DFT results

tetragonal Cu2CmO4 (space group I41/a, No. 88)
functional: DFT (r2SCAN)
hole effective mass in the ab plane: 12 m0
hole mass parallel to the c-axis: 4.7 m0

triclinic Ag3CsF6 (space group P1, No. 1)
functional: DFT (r2SCAN)
effective mass of holes at an angle of 20° to [10−1]: 1.4 m0
effective mass of holes at 20° to the ac-plane normal: 2.1 m0